{"compound": "Ti3Nb3Ge2", "space_group": "R32", "method": "r2SCAN meta-GGA", "absolute value of the nuclear quadrupole coupling constant of niobium [MHz]": 89.1, "Nb NQR frequency ν_NQR (highest line) [MHz]": 14.8, "EFG Vzz (Ge) [×10²¹ V/m²]": 0.12, "(Vxx − Vyy)/Vzz at the Ge site": 0.00, "absolute value of the nuclear quadrupole coupling constant of germanium [MHz]": 0.576, "Ge NQR frequency ν_NQR (highest line) [MHz]": 0.096}
{"compound": "La2Sc2Pt2O", "space_group": "I4/mmm", "method": "r2SCAN meta-GGA", "N(EF) [per eV per atom]": 0.64}